When Ru substituting for Al at the Σ3 (111)[1-10] symmetric tilt grain boundary in RuAl with the CsCl structure (one antisite atom per 0.62 nm²) is calculated with GGA-PBEsol (remark: not checked against measurements; the fracture surfaces are metastable), the Rice-Wang change in reversible work of separation per antisite atom (negative if embrittling), antisite atom at its energetically preferred site on either cleaved surface is 0.06 eV.
When polar orthorhombic (Pca21) HfO2 with Ce on 6.25% of the cation sites (stress-free, one quasi-random Hf30Ce2O64 cell, uniform polarization reversal with the polar and spacer layers swapping roles) is calculated with GGA-PBEsol (remark: not checked against measurements), the energy difference between the reversed and initial states at fixed dopant positions is 0.0 meV per formula unit and the c-axis spontaneous polarization, half the polarization change on switching is 51.8 μC cm⁻².
When the reaction Al(CH2CHCH2)(N(CH3)2)* → Al(CH2CHCH2)* + N(CH3)2* on Al/Ir-terminated IrAl(110) is calculated with optB88-vdW//rev-vdW-DF2 (remark: the same calculation in rev-vdW-DF2 missed its lab check), the reaction barrier measured from the adsorbed reactant is 1.04 eV.
We ran r2SCAN-D4//ωB97X-D3(BJ) on the reaction AsO2F(g) → AsO2(g) + F(g) (remark: not checked against measurements) and found that its ΔE_diss(0 K) is 3.74 eV.
We ran r²SCAN on an O atom (bonded to 1 In, 1 Ga and 2 Zn; 2.55 Å from the defect) at an O vacancy holding one H (charge +1; as H on metal; the missing O was bonded to 3 In and 1 Ga; nearest metals Ga at 1.8 Å, In at 2.2 Å, In at 2.3 Å, In at 2.3 Å and In at 3.4 Å) in amorphous phase of In-Ga-Zn-O with 5:1:3 cation stoichiometry (remark: such values missed their lab check; a learned potential made the glass) and found that its ¹⁷O NMR quadrupolar coupling parameter C_Q is 2.78 MHz and its EFG asymmetry parameter η is 0.67.
We ran HSE06 on r2SCAN geometries on an O atom (bonded to 1 Ga and 2 Zn at 1.82 to 1.97 Å) in amorphous InGaZnO4 (cooled at 270 K/ps) (defect-free, quenched sample 2) (remark: such values missed their lab check; a learned potential made the glass) and found that its ¹⁷O NMR quadrupolar coupling parameter C_Q is 4.64 MHz.
We ran r²SCAN on Ti on Ge's site next to a vacancy of Ge in rutile GeO2 (space group P42/mnm) (in the lowest form on its migration path) (remark: a rival form or path lies close; an unsure charge correction; not checked against measurements) and found that its charge-state -4 relaxation volume, Fermi level pinned to the valence band edge is 14.5 Å³ and its relaxation volume of the defect with charge -4, electron chemical potential at the CBM is -18.4 Å³.
When the fluorine–arsenic neutral-atom pair in isolation (lowest electronic state found, relative to the separated-atom limit) is calculated with scalar-relativistic MP2 (remark: not checked against measurements), the energy relative to the separated atoms at R = 1.1 Å is 19.04 eV, the energy relative to the separated atoms at R = 1.2 Å is 8.340 eV, the energy relative to the separated atoms at R = 1.3 Å is 2.231 eV, the energy relative to the separated atoms at R = 1.4 Å is -1.183 eV and the energy relative to the separated atoms at R = 1.5 Å is -3.006 eV.
When surface decomposition of SiIOH* to SiOH* + I* on the Si termination of tetragonal-phase WSi2(112) is calculated with RPBE//rev-vdW-DF2, the reaction barrier measured from the adsorbed reactant is 0.12 eV.
We ran r2SCAN+rVV10//rev-vdW-DF2 on SiH2Br2 on the Si-terminated (111) surface of C54-phase TiSi2 (remark: the same calculation in rev-vdW-DF2 missed its lab check; some starts fell apart, so it may be short-lived) and found that its energy of adsorption (negative = exothermic) is -0.59 eV and its formation energy relative to HBr(g), SiH4(g) and H2(g) is -2.18 eV.
We ran PBE0-D3(BJ) on the gas-phase reaction ZnCl2(PH3) → ZnCl2 + PH3 (remark: not checked against measurements) and found that its ΔH_diss(298 K) of the bond is 43.5 kJ/mol and its entropy of reaction at 298 K and 1 bar is 102 J/(mol K).
When the boron–rhenium neutral-atom pair in isolation (lowest electronic state found, relative to the separated-atom limit) is calculated with scalar-relativistic r2SCAN (remark: not checked against measurements), the energy relative to the separated atoms at R = 0.2 Å is 5997.0 eV, the energy relative to the separated atoms at R = 0.25 Å is 3650.9 eV, the energy relative to the separated atoms at R = 0.3 Å is 2383.5 eV, the energy relative to the separated atoms at R = 0.35 Å is 1616.8 eV, the energy relative to the separated atoms at R = 0.4 Å is 1123.6 eV and the energy relative to the separated atoms at R = 0.45 Å is 799.5 eV.
We ran ωB97M-V//r2SCAN+rVV10 on the reaction [C4H7O2]* + Hf(NMe2)4 → NMe2* + [C4H7O2]Hf(NMe2)3 (Hf(NMe2)4 = tetrakis(dimethylamido)hafnium) at a full inhibitor layer of butanoic acid (bound by nPrCOOH + OH* → C4H7O2* + H2O; 3.4 per nm²), less one molecule per cell, on non-crystalline SiO2 with 4.1 surface OH groups per square nanometer (1.45 nm² of surface per supercell) (remark: not checked against measurements; one patch of a glass that a learned potential made; the slab has a lower form) and found that its reaction energy from the separated reactants to the separated products is -0.45 eV.
When interstitial H near the interface of SiO2 on Si(111) (1.2 Å into the amorphous SiO2 from interface 2, bonded to 1 O at charge +1, bonded to 1 Si at charge -1) is calculated with HSE (remark: one site in one model; shallow levels aren't counted; a stable charge may be missing), the most stable defect charge state with the Fermi energy at the top of the silicon valence band is 1 e and the stable defect charge at the n-type limit of the Si gap (E_F = E_CBM) is -1 e.
We ran r2SCAN+rVV10 on wz-Al0.75Sc0.25N with a cation-site B concentration of 8.33% ((0001)-oriented film at +3% epitaxial strain, biaxial, one Al32Sc12B4N48 special quasirandom structure, uniform switching through the hexagonal layered (h-BN-type) phase) and found that its c-axis spontaneous polarization, half the polarization change on switching is 104.8 μC cm⁻², its mean distance moved by the anions relative to the cations is 0.951 angstrom and its effective charge per anion over the polarization reversal path is -3.11 e.
When tricarbonyl(trimethylenemethane)ruthenium adsorbed on a full inhibitor layer of acetylacetone (enol) (bound by Hacac + NH2* → C5H7O2* + NH3; 3.4 per nm²) on amorphous Si3N4 with 4.3 NH2 and 4.3 NH per nm² (1.16 nm² cell) is calculated with transition-state theory on ωB97M-V//r2SCAN+rVV10 (remark: not checked against measurements; one patch of a glass that a learned potential made; the slab has a lower form; with estimated vibrations), the log10 of the rate coefficient for molecular desorption in s⁻¹ at 150 °C is 12.6.